Formula; Space group; Case; Theory; Result; experiment
SiGe; P21/m; +1.2% biaxial strain in the (001) plane; DFT (PBE); "cell length a 5.666 Å; b-axis lattice constant 4.021 Å; cell parameter along the c axis 7.905 Å; crystal density 3.715 g cm⁻³; avg. NN distance rNN 2.408 Å; shortest Si–neighbor distance in the first coordination shell 2.376 Å"; -
tetragonal HfMoO₅; I4mm, #107; under 5 GPa; DFT (PBEsol); "cell length a 5.233 Å; cell parameter along the c axis 9.380 Å; crystal density 4.583 g cm⁻³; avg. NN distance rNN 1.835 Å"; -
orthorhombic GdCu₅Sn; Pnma, #62; -; PBE+U; "cell length a 8.308 Å; b-axis lattice constant 5.047 Å; cell parameter along the c axis 10.64 Å"; -
cubic Ta₃Ni₂Si; Fd-3m, #227; under 5 GPa; DFT (PBEsol); "cell length a 10.99 Å; crystal density 13.78 g cm⁻³; avg. NN distance rNN 2.502 Å; shortest Ni–neighbor distance in the first coordination shell 2.373 Å; maximum distance from Ni to its first-shell neighbors 2.706 Å; relative volume change -2.124 %"; -
orthorhombic silicon(IV) oxide; Ama2, #40; -; DFT (PBEsol); "cell length a 8.356 Å; b-axis lattice constant 8.860 Å; cell parameter along the c axis 5.028 Å; crystal density 2.144 g cm⁻³; avg. NN distance rNN 1.619 Å; shortest Si–neighbor distance in the first coordination shell 1.619 Å"; SiO2 (hexagonal): density 2650 kg/m³ (298 K)
hexagonal Hf₅ZrN₆; P-6m2, #187; under biaxial strain of -1.2% in the (11-20) plane; DFT (PBE); "cell length a 3.133 Å; cell parameter along the c axis 16.16 Å; crystal density 12.79 g cm⁻³; avg. NN distance rNN 2.243 Å; shortest Zr–neighbor distance in the first coordination shell 2.267 Å; maximum distance from Zr to its first-shell neighbors 2.287 Å"; -
tetragonal Mn₂GaPb₂; P4/m, #83; -; DFT (PBE); "cell length a 7.949 Å; cell parameter along the c axis 3.415 Å"; -
Li4Au3Cu3Ge2; Cm; +1.2% biaxial strain in the (010) plane; DFT (PBE); "cell length a 8.729 Å; b-axis lattice constant 5.406 Å; cell parameter along the c axis 9.261 Å; crystal density 7.755 g cm⁻³; avg. NN distance rNN 2.649 Å; shortest Ge–neighbor distance in the first coordination shell 2.475 Å"; -
monoclinic SnGe₂N₄; Pm, #6; -; DFT (PBE); "cell length a 8.270 Å; b-axis lattice constant 3.225 Å; cell parameter along the c axis 8.329 Å; crystal density 5.426 g cm⁻³; avg. NN distance rNN 1.894 Å; β (conventional cell) 118.2 deg"; -
monoclinic GeSn₅N₈; Pm, #6; under biaxial strain of +3% in the (001) plane; DFT (PBE); "cell length a 8.962 Å; b-axis lattice constant 3.511 Å; cell parameter along the c axis 8.713 Å; crystal density 5.519 g cm⁻³; avg. NN distance rNN 2.010 Å; shortest Ge–neighbor distance in the first coordination shell 1.862 Å"; -
tetragonal NaLiSc₂Se₄; P4/mmm, #123; -; DFT (PBE); "cell length a 5.616 Å; cell parameter along the c axis 5.388 Å; crystal density 4.257 g cm⁻³; avg. NN distance rNN 2.694 Å"; -
tetragonal NaPtVF₆; P4₂nm, #102; -; PBE+U; "cell length a 5.002 Å; cell parameter along the c axis 10.09 Å"; -